{"formula": "p(2×2)-O/Ir(111) (0.25 ML, fcc hollow)", "case": "C atom (bonded to 3 H and N) of intact adsorbed HNEtMe, adsorption density 0.98 nm⁻²", "xc": "RPBE ΔSCF on r2SCAN+rVV10 geometries", "remark": "its lab check passed, but had no case like this", "core-level C 1s binding energy (from the Fermi level, calibrated to one measured line) [eV]": 285.24}
{"formula": "uncovered (111) face of aluminum", "case": "surface Al atom (bonded to H and 6 Al; 0.3 Å above the adsorbate-free surface's top heavy atom) beside the adsorbed product of the step H2 → H* + H* (H2 dissociates at a bond to H), adsorption density 0.91 nm⁻²", "xc": "PBEsol ΔSCF on r2SCAN+rVV10 geometries", "remark": "its lab check passed, but had no case like this; the product may have lower forms", "core-level Al 2p3/2 binding energy (from the Fermi level, calibrated to one measured line) [eV]": 72.63, "core-level Al 2p3/2 binding-energy shift (relative to the substrate's own line) [eV]": -0.01}
{"formula": "Ti2AlN", "sg": "P63/mmc", "case": "Mn migration by the interstitial mechanism", "xc": "RPBE on r2SCAN geometries", "remark": "not checked against measurements", "migration barrier (within the (001) plane) [eV]": 0.21, "solution energy at the highest saddle (against bulk Mn) [eV]": 2.54}
{"formula": "Ge (Fd-3m) with V on 1.56% of the Ge sites (6.8×10²⁰ cm⁻³)", "case": "periodic array of neutral dopants, at the undoped r2SCAN lattice, no spin-orbit coupling, conduction band edge taken at L", "xc": "LAK on r2SCAN geometries", "remark": "not checked against measurements", "band velocity relative to the undoped band's (corrected for the array's band folding, at the Fermi surface)": 0.80, "spectral weight kept by the unfolded band (at the Fermi surface) [%]": 83, "share of the band on V (at the Fermi surface) [%]": 11, "share of the band on the replaced atom before doping (at the Fermi surface) [%]": 1.6}
{"formula": "N-vacancy defect near the interface between Si₃N₄ and Si(111)", "case": "1.2 Å deep in the a-Si₃N₄ layer measured from interface 1, bonded to 3 Si", "xc": "TASK", "remark": "one site in one model; shallow levels aren't counted; the defect moves or rebonds away from this site", "stable charge with the Fermi level at the VBM of Si [e]": 1, "stable charge with the Fermi level at the CBM of Si [e]": -1}
{"formula": "α-cristobalite SiO2(101) with 4.9 Cl per nm²", "case": "etch step (*O)3SiCl + HF(g) + H2O(g) → (*O)2SiClF + *OH + H2O(g) (HF breaking the Si-O back bond, with H2O as the proton's relay), 1.63 nm² cell", "xc": "rev-vdW-DF2//r2SCAN+rVV10", "remark": "r2SCAN+rVV10 missed its lab check on barriers", "activation barrier (from the adsorbed state) [eV]": 1.01, "transition-state energy (relative to the separated reactants) [eV]": 0.27}
{"formula": "O out-diffusion at the Ni/Si-terminated NiSi(010) surface", "case": "axes b < a < c, the most weakly bound atom of an adsorbed layer of 10.4 O atoms/nm² (6 per cell), with the others left on the surface, from its most stable site 2.15 to 4.3 Å deep to that up to 2.15 Å deep", "xc": "rev-vdW-DF2", "remark": "not checked against measurements", "overall barrier (without zero-point energy) [eV]": 0.30, "zero-point correction to the barrier [eV]": -0.02, "rate prefactor (300 °C) [s⁻¹]": 7e+12}
{"formula": "hydroxylated α-Al₂O₃(0001) with a bridging OH density of 15.3 nm⁻²", "case": "band of the C-H stretch of CH2 bonded to two C (the higher in wavenumber of 2 such; one mode per cell) at the reacting site after the step Ru(chd)(CO)3 → Ru(chd)(CO)2* + CO (chd = 1,3-cyclohexadiene), slab model with a cell area of 1.4 nm²", "xc": "r2SCAN+rVV10", "remark": "such values missed their lab check in r2SCAN+rVV10; the product may have lower forms", "harmonic wavenumber [cm-1]": 3041, "anharmonic wavenumber (Morse estimate) [cm-1]": 2906, "harmonic wavenumber with D in place of H [cm-1]": 2252}
{"formula": "amorphous InGaZnO_x (In/Ga/Zn molar ratio 1/3/2)", "case": "O atom (bonded to 3 Ga and 1 Zn; to 1 Ga and 3 Zn without the defect; 2.30 Å from the defect) at an O vacancy with one H 3.6 Å away (charge -1; as H on metal; the missing O was bonded to 1 Ga and 3 Zn; the metals nearest to the vacant site are Zn at 1.2 Å, Ga at 1.6 Å, Zn at 2.4 Å, Ga at 3.0 Å and Ga at 3.5 Å)", "xc": "r²SCAN", "remark": "not checked against measurements; a learned potential made the glass; metals trap two of the electrons, and in HSE06 such forms are almost never as stable as charge +1; without the cell's charged background, about 0.2 eV higher per unit of positive charge; with the core hole its sign may differ", "initial-state O 1s binding-energy shift (relative to its element's mean in the defect-free film) [eV]": -0.13, "initial-state O 1s binding-energy shift (relative to the same atom without the defect) [eV]": 0.04}
{"formula": "initially bare Cu2O(111), after replacing 7.3 O per nm² by 2 Cl each", "case": "1.24 nm² cell", "xc": "r2SCAN+rVV10", "remark": "a rebuilt layer, which a real surface needn't reach", "mean Bader charge before the modification (lifted surface Cu bonded to 3 Cl of the added atoms) [e]": 0.59, "mean Bader charge after the modification (lifted surface Cu bonded to 3 Cl of the added atoms) [e]": 0.58, "mean length of the intact back bonds to Cu before the modification (lifted surface Cu bonded to 3 Cl of the added atoms) [Å]": 2.528, "mean length of the intact back bonds to Cu after the modification (lifted surface Cu bonded to 3 Cl of the added atoms) [Å]": 2.807}
{"formula": "diamond(100)-(2×1), with one F on each dimer atom", "case": "etch step (*C)2(*CF)CF + HF(g) → (*C)2CF2 + *CHF (HF breaking the C-C dimer bond), 1.01 nm² cell", "xc": "r2SCAN+rVV10", "length of the new C-F bond in the product [Å]": 1.42, "length of the new C-H bond in the product [Å]": 1.02}
{"formula": "monoclinic HfO₂", "case": "Ba_Hf defect, charge -1, spin 1/2, about C1 symmetry, nucleus: Hf with 7 O at 2.00 to 2.75 Å, 2.75 Å from the atom with the most spin", "xc": "HSE", "remark": "this charge is never the stable one; the isotropic part lacks core polarization", "principal ¹⁷⁷Hf hyperfine value (smallest in size) [MHz]": -14.7, "principal ¹⁷⁷Hf hyperfine value (middle in size) [MHz]": -15.5, "principal ¹⁷⁷Hf hyperfine value (largest in size) [MHz]": -15.8}
{"formula": "amorphous InGaZnO_x (In/Ga/Zn molar ratio 2/3/1)", "case": "O atom (bonded to 1 In, 1 Ga and 1 Zn; 1.85 Å from the defect) at interstitial H (charge -1; as a hydroxyl; nearest metals Ga at 2.4 Å, Ga at 2.8 Å, Zn at 2.8 Å, In at 2.9 Å and In at 3.1 Å)", "xc": "HSE06 on r2SCAN geometries", "remark": "such values missed their lab check; a learned potential made the glass; it may ionize in a larger cell; metals trap two of the electrons, and in HSE06 such forms are almost never as stable as charge +1; includes a lasting rearrangement of the glass", "quadrupole coupling C_Q of ¹⁷O [MHz]": 3.26}
{"formula": "aqueous oxidation of the Ge-Ge bond of GeH3-GeH3 (a cluster model of germanium) by H2O2 with HCl", "case": "+3 explicit H2O, [preassociated etchant] = 1 M, one-step oxidation", "xc": "ωB97M-V/SMD//B3LYP-D4", "remark": "this method missed its lab check", "Gibbs energy of the reactant complex relative to the separated reactants (25 °C) [kJ/mol]": 28.9, "Gibbs energy of the product complex relative to the separated reactants (25 °C) [kJ/mol]": -339.8}
{"formula": "gas-phase abstraction by CH₃ from Al(N(CH₃)₂)3, giving Al(CH₃NCH₂)(N(CH₃)₂)2 + CH₄", "xc": "ωB97X-D3(BJ)", "Hirshfeld charge on the Al in the first product [e]": 0.59, "C-H distance (new bond in the second product) [Å]": 1.10, "C-H Mayer bond order (new bond in the second product)": 1.00, "Hirshfeld charge on the C in the second product [e]": -0.17}
{"formula": "breakdown of CCHCHCCO already adsorbed on platinum (111) into CCHCHC* and CO*", "xc": "r2SCAN+rVV10//rev-vdW-DF2", "remark": "the same calculation in rev-vdW-DF2 missed its lab check", "activation barrier from the adsorbed reactant [eV]": 0.59}